Computed values

Formula, Space group, Theory, Density ρ [g/cm3], Decomposition energy ΔEd (compound minus competing phases) [meV/atom], Cohesive energy per atom [eV atom⁻¹]
CaHf4N6, C2, r2SCAN, 9.63, 83, 6.90